Computed values

antipolar orthorhombic (Pbca) ZrO2 with Lu on 12.5% of the cation sites and compensating vacancies on 3.12% of the O sites, stress-free, one quasi-random Zr28Lu4O62 cell
functional: r2SCAN
remark: not checked against measurements
shortest axis of the pseudocubic unit cell: 5.092 Å
intermediate edge length of the pseudocubic cell: 5.137 Å
maximum pseudocubic lattice parameter: 5.262 Å

antipolar Pbca polymorph of HfO₂ containing 12.5% lanthanum in its cation sublattice and 6.25% fluorine in its anion sublattice, stress-free, Hf₂₈La₄O₆₀F₄ SQS supercell, one configuration
functional: r²SCAN+rVV10
remark: not checked against measurements
shortest axis of the pseudocubic unit cell: 5.091 Å
intermediate edge length of the pseudocubic cell: 5.152 Å
maximum pseudocubic lattice parameter: 5.284 Å

Ce-doped antipolar orthorhombic Pbca HfO₂ with 6.25% of the cation sites occupied by Ce, on a (001) polar-phase template at -2% epitaxial strain, in its own energetically favored orientation, one Hf₃₀Ce₂O₆₄ quasirandom configuration
functional: PBEsol
remark: not checked against measurements
shortest axis of the pseudocubic unit cell: 4.944 Å
intermediate edge length of the pseudocubic cell: 5.142 Å
maximum pseudocubic lattice parameter: 5.244 Å

HfO₂ with the monoclinic P21/c structure, Yb acceptors on 18.8% of the cation sublattice, O-site vacancies (4.69%) providing charge compensation, stress-free, Hf₂₆Yb₆O₆₁ SQS supercell, one configuration
functional: LDA
remark: not checked against measurements
shortest axis of the pseudocubic unit cell: 5.114 Å
intermediate edge length of the pseudocubic cell: 5.146 Å
maximum pseudocubic lattice parameter: 5.253 Å

P21/c HfO₂ with 6.25% of the cations replaced by Ti, on a (001) polar-phase template at -1% epitaxial strain, in its own energetically favored orientation, one Hf₃₀Ti₂O₆₄ quasirandom configuration
functional: r²SCAN+rVV10
remark: not checked against measurements
shortest axis of the pseudocubic unit cell: 4.949 Å
intermediate edge length of the pseudocubic cell: 5.170 Å
maximum pseudocubic lattice parameter: 5.270 Å

tetragonal (P42/nmc) ZrO2 with Be on 3.12% of the cation sites and compensating vacancies on 1.56% of the O sites, stress-free, one quasi-random Zr31BeO63 cell
functional: HSE06
remark: not checked against measurements; the tetragonal cell is distorted, and is tetragonal only on average
shortest axis of the pseudocubic unit cell: 5.078 Å
intermediate edge length of the pseudocubic cell: 5.092 Å
maximum pseudocubic lattice parameter: 5.198 Å

nonpolar orthorhombic Pbcn HfO₂ co-doped with 6.25 cat.% Y and 6.25 cat.% Sc and charge-compensated by vacancies on 3.12% of the oxygen sites, stress-free, Hf₂₈Y₂Sc₂O₆₂ SQS supercell, one configuration
functional: PBEsol
remark: not checked against measurements
shortest axis of the pseudocubic unit cell: 4.968 Å
intermediate edge length of the pseudocubic cell: 5.204 Å
maximum pseudocubic lattice parameter: 5.648 Å

antipolar orthorhombic (Pbca) HfO2 with Dy on 6.25% of the cation sites and compensating vacancies on 1.56% of the O sites, stress-free, one quasi-random Hf30Dy2O63 cell
functional: r²SCAN+rVV10
remark: not checked against measurements
shortest axis of the pseudocubic unit cell: 5.024 Å
intermediate edge length of the pseudocubic cell: 5.070 Å
maximum pseudocubic lattice parameter: 5.236 Å

ZrO₂ with the monoclinic P21/c structure, Sr acceptors on 3.12% of the cation sublattice, O-site vacancies (1.56%) providing charge compensation, on a (001) polar-phase template at -2% epitaxial strain, in its own energetically favored orientation, one Zr₃₁SrO₆₃ quasirandom configuration
functional: r2SCAN
remark: not checked against measurements
shortest axis of the pseudocubic unit cell: 4.976 Å
intermediate edge length of the pseudocubic cell: 5.191 Å
maximum pseudocubic lattice parameter: 5.407 Å

Cd:Hf₀.₅Zr₀.₅O₂ in the antipolar Pbca phase, 9.38 cation% Cd, with compensating V_O on 4.69% of O sites, stress-free, Zr₁₅Hf₁₄Cd₃O₆₁ SQS supercell, one configuration
functional: r2SCAN
remark: not checked against measurements
shortest axis of the pseudocubic unit cell: 5.059 Å
intermediate edge length of the pseudocubic cell: 5.128 Å
maximum pseudocubic lattice parameter: 5.211 Å

t-phase Hf₀.₅Zr₀.₅O₂ (space group P42/nmc), on a (101) polar-phase template at -3% epitaxial strain, in its own energetically favored orientation, one Hf₁₆Zr₁₆O₆₄ quasirandom configuration
functional: r2SCAN
remark: not checked against measurements; the atoms moved further after the cell was relaxed, which leaves some stress
shortest axis of the pseudocubic unit cell: 4.899 Å
intermediate edge length of the pseudocubic cell: 5.122 Å
maximum pseudocubic lattice parameter: 5.257 Å

La-doped tetragonal (P42/nmc) Hf₀.₅Zr₀.₅O₂ with La on 6.25% of cation sites and compensating vacancies on 1.56% of O sites, on a (111) polar-phase template at +2% epitaxial strain, in its own energetically favored orientation, one Hf₁₅Zr₁₅La₂O₆₃ quasirandom configuration
functional: r²SCAN+rVV10
remark: not checked against measurements; the tetragonal cell is distorted, and is tetragonal only on average
shortest axis of the pseudocubic unit cell: 5.128 Å
intermediate edge length of the pseudocubic cell: 5.141 Å
maximum pseudocubic lattice parameter: 5.263 Å

(La, Nb):HfO₂, antipolar orthorhombic Pbca, La/(all cations) = 12.5%, Nb/(all cations) = 12.5%, stress-free, Hf₂₄La₄Nb₄O₆₄ SQS supercell, one configuration
functional: r²SCAN+rVV10
remark: not checked against measurements
shortest axis of the pseudocubic unit cell: 5.063 Å
intermediate edge length of the pseudocubic cell: 5.117 Å
maximum pseudocubic lattice parameter: 5.265 Å

antipolar orthorhombic (Pbca) Hf0.5Zr0.5O2 with Y on 6.25% of the cation sites and compensating vacancies on 1.56% of the O sites, clamped to the polar phase's (111) plane at -3% biaxial strain, in its own lowest orientation, one quasi-random Hf15Zr15Y2O63 cell
functional: PBEsol
remark: not checked against measurements
shortest axis of the pseudocubic unit cell: 4.971 Å
intermediate edge length of the pseudocubic cell: 5.035 Å
maximum pseudocubic lattice parameter: 5.187 Å

P21/c-ZrO₂, in-plane cell vectors of the polar phase's (101) plane scaled by -3% biaxial strain, own orientation of lowest energy
functional: LDA
remark: not checked against measurements; the monoclinic phase is strongly distorted
shortest axis of the pseudocubic unit cell: 4.866 Å
intermediate edge length of the pseudocubic cell: 5.187 Å
maximum pseudocubic lattice parameter: 5.416 Å

P42/nmc tetragonal HfO₂ containing 6.25% aluminum and 6.25% niobium on the metal sites, stress-free, Hf₂₈Al₂Nb₂O₆₄ SQS supercell, one configuration
functional: PBEsol
remark: not checked against measurements; the tetragonal cell is distorted, and is tetragonal only on average
shortest axis of the pseudocubic unit cell: 5.031 Å
intermediate edge length of the pseudocubic cell: 5.071 Å
maximum pseudocubic lattice parameter: 5.219 Å

antipolar orthorhombic (Pbca) HfO2 with Mg on 3.12% of the cation sites and compensating vacancies on 1.56% of the O sites, clamped to the polar phase's (001) plane at +3% biaxial strain, in its own lowest orientation, one quasi-random Hf31MgO63 cell
functional: LDA
remark: not checked against measurements
shortest axis of the pseudocubic unit cell: 4.831 Å
intermediate edge length of the pseudocubic cell: 5.124 Å
maximum pseudocubic lattice parameter: 5.329 Å

Hf₀.₅Zr₀.₅O₂ with the monoclinic P21/c structure, Sr acceptors on 3.12% of the cation sublattice, O-site vacancies (1.56%) providing charge compensation, on a (001) polar-phase template at +2% epitaxial strain, in its own energetically favored orientation, one Zr₁₆Hf₁₅SrO₆₃ quasirandom configuration
functional: LDA
remark: not checked against measurements
shortest axis of the pseudocubic unit cell: 5.103 Å
intermediate edge length of the pseudocubic cell: 5.106 Å
maximum pseudocubic lattice parameter: 5.311 Å

Nd-doped tetragonal (P42/nmc) Hf₀.₅Zr₀.₅O₂ with Nd on 18.8% of cation sites and compensating vacancies on 4.69% of O sites, stress-free, Hf₁₃Zr₁₃Nd₆O₆₁ SQS supercell, one configuration
functional: PBEsol
remark: not checked against measurements; the tetragonal cell is distorted, and is tetragonal only on average; nearer to cubic than to tetragonal
shortest axis of the pseudocubic unit cell: 5.158 Å
intermediate edge length of the pseudocubic cell: 5.159 Å
maximum pseudocubic lattice parameter: 5.165 Å

monoclinic (P21/c) HfO2 with Y on 6.25% of the cation sites, compensating vacancies on 1.56% of the O sites and uncompensated vacancies on 1.56% of the O sites, stress-free, one quasi-random Hf30Y2O62 cell
functional: LDA
remark: not checked against measurements
shortest axis of the pseudocubic unit cell: 5.064 Å
intermediate edge length of the pseudocubic cell: 5.154 Å
maximum pseudocubic lattice parameter: 5.224 Å

Lu:Hf₀.₅Zr₀.₅O₂ in the antipolar Pbca phase, 18.8 cation% Lu, with compensating V_O on 4.69% of O sites, stress-free, Hf₁₃Zr₁₃Lu₆O₆₁ SQS supercell, one configuration
functional: PBEsol
remark: not checked against measurements; a more distorted form of the stress-free antipolar phase is lower
shortest axis of the pseudocubic unit cell: 5.088 Å
intermediate edge length of the pseudocubic cell: 5.115 Å
maximum pseudocubic lattice parameter: 5.189 Å

non-polar orthorhombic (Pbcn) Hf0.75Zr0.25O2 with uncompensated vacancies on 3.12% of the O sites, stress-free, Hf₂₄Zr₈O₆₂ SQS supercell, one configuration
functional: r2SCAN
remark: not checked against measurements
shortest axis of the pseudocubic unit cell: 4.944 Å
intermediate edge length of the pseudocubic cell: 5.202 Å
maximum pseudocubic lattice parameter: 5.694 Å

polar orthorhombic (Pca21) ZrO2 with Ge on 6.25% of the cation sites, clamped to the polar phase's (111) plane at 0% biaxial strain, in its own lowest orientation, one quasi-random Zr30Ge2O64 cell
functional: r2SCAN
remark: not checked against measurements
shortest axis of the pseudocubic unit cell: 5.044 Å
intermediate edge length of the pseudocubic cell: 5.075 Å
maximum pseudocubic lattice parameter: 5.328 Å

tetragonal (P42/nmc) ZrO2 with Ce on 6.25% of the cation sites, clamped to the polar phase's (111) plane at +1% biaxial strain, in its own lowest orientation, one quasi-random Zr30Ce2O64 cell
functional: r²SCAN+rVV10
remark: not checked against measurements
shortest axis of the pseudocubic unit cell: 5.118 Å
intermediate edge length of the pseudocubic cell: 5.123 Å
maximum pseudocubic lattice parameter: 5.248 Å